Simulation summary

Calculations on La-doped wurtzite AlN with La on 8.33% of cation sites, filling adjacent (0001) planes one after another (no external stress, supercell composition Al₄₄La₄N₄₈) with r²SCAN (remark: the same calculation in r2SCAN+rVV10 missed its lab check) yield a k_t^2 of 7.0 %.
Calculations on a C atom (in CH3; bonded to 3 H, and to O of the surface) of reacted AlMe2Cl (split into CH3AlCl (on O) and CH3 (on O)) on bare amorphous InGaZnO4 (coverage 0.86 per nm²) with HSE06 ΔSCF on r2SCAN+rVV10 geometries (remark: not checked against measurements; one small patch, and a learned potential made the glass; other products may be lower) yield a C 1s core-level shift (CLS) referenced to C coordinated by 3 H and Al in the free AlMe2Cl molecule of 2.73 eV.
Calculations on the reaction Si-H* + Ru(cymene)(chd) → Si-Ru(chd)(cymene·H)* (Ru(cymene)(chd) = (1,3-cyclohexadiene)(p-cymene)ruthenium) on 2×1-reconstructed Si(100) with both atoms of each dimer terminated by one H apiece (lateral cell area 1.18 nm², under 10 Pa of gas) with transition-state theory on HSE06-D3(BJ)//r2SCAN+rVV10 (remark: r2SCAN+rVV10 missed its lab check on sticking probabilities; a higher saddle may lie on the way; a lower path may exist; crowded by its periodic images; the product can fall back, so it assumes a further step that takes 1 s; the product is barely a minimum; with estimated vibrations) yield a base-10 logarithm of the per-site net rate in s⁻¹ at 150 °C, assuming no competing reactions of -15.7, a base-10 logarithm of the per-site net rate in s⁻¹ at 250 °C, assuming no competing reactions of -15.5, a base-10 logarithm of the per-site net rate in s⁻¹ at 350 °C, assuming no competing reactions of -15.3 and a base-10 logarithm of the per-site net rate in s⁻¹ at 450 °C, assuming no competing reactions of -15.2.
With ωB97X-D3(BJ), we obtain for the prereactive complex for MoO₂Br₂(g) + Si(NH₂)₄(g) → MoO(NHSi(NH₂)₃)(OH)Br₂(g) (singlet; second reactant: a molecular model of an amino group; surface modeled: silicon nitride) a relative entropy at 298 K and 1 bar (vs. separated reactants) of -186.4 J/(mol K), a d(Mo–N) of the additional bond between the reactants of 2.39 Å, a Mayer bond order (MBO) of the additional Mo–N bond linking the reactants of 0.34 and a sum of Hirshfeld charges on the atoms of the first reactant of -0.29 e.
With r²SCAN, we obtain for oxygen in an interstitial position in beta-Si₃N₄ (M_tot = 1 μ_B at q = -1, M_tot = 0 μ_B at q = -2) (remark: one charge is never the lowest (negative U); one vibration describes it poorly; from an extrapolated curve; such values missed their lab check) a Huang–Rhys factor in charge state -1, starting from the geometry of charge state -2 of 56.
With HSE06-D3(BJ)//r2SCAN+rVV10, we obtain for the reaction O-H* + Hf(MeCp)2Me(OMe) → O-Hf(MeCp)2Me* + MeOH (Hf(MeCp)2Me(OMe) = methoxo(methyl)bis(methylcyclopentadienyl)hafnium) at a full inhibitor layer of butylphosphonic acid (bound by BuPO3H2 + OH* → PC4H10O3* + H2O; 3.4 per nm²) on amorphous SiO₂ with 4.1 OH/nm² (slab cell with a surface area of 1.45 nm²) (remark: not checked against measurements; one patch of a glass that a learned potential made; the separated products may be too high; the slab has a lower form) a reaction energy from the separated reactants to the separated products of 2.31 eV.
With r2SCAN-D4//PBE0-D3(BJ), we obtain for the gas-phase reaction Pt(CO)3(PEt3) → Pt(CO)3 + PEt3 (remark: not checked against measurements) an enthalpy of bond dissociation at 298 K of 132.2 kJ/mol.
Calculations on the gas-phase dissociation WCl5(NHMe2) → WCl4(NHMe2) + Cl with r2SCAN-D4//ωB97X-D3(BJ) (remark: not checked against measurements) yield a bond dissociation energy at 0 K of 2.93 eV.